When I1 La1 O1 (P4/nmm) (temperature: 300, mass of: I, mass: 66.4) is calculated with Boltzmann equation in r2SCAN+rVV10, with I's mass set to 66.4, the share of κ_lat due to interband phonon tunnelling at 300 K (r2SCAN, Boltzmann equation, mass substitution on one element) is 1.26 %, the four-phonon scattering fraction for heat-carrying modes at 300 K from the Boltzmann transport equation with r2SCAN and an altered atomic mass for one element is 8.7 %, the κ-weighted median phonon MFP at 300 K with mass substitution on one element (Boltzmann transport, r2SCAN meta-GGA) is 35.5 nm, the κL along a at 300 K (BTE, r2SCAN, one element's mass modified) is 10.91 W m-1 K-1, the κl,b (300 K, BTE, r2SCAN, mass substitution on one element) is 10.91 W m-1 K-1 and the lattice thermal conductivity along the c axis at 300 K (BTE, r2SCAN, one element's mass modified) is 1.12 W m-1 K-1. We ran an optimally tuned hybrid with spin-orbit coupling on Ag1 B1 O4 Zn2 (I4̄2m) and found that its calculated Eg is 2.78 eV. When hafnium nickel phosphide (Hf₄NiP) (I422) is calculated with r2SCAN meta-GGA, the net magnetization is 0.00 Bohr magnetons per atom. We ran r2SCAN+rVV10 on Zn3BeTe4 (P-43m) and found that its lowest zone-center optical phonon frequency is 59 cm⁻¹, its highest zone-centre vibrational frequency including the LO shift is 428 cm⁻¹ and its average polar-mode frequency ⟨ω⟩ is 168 cm⁻¹.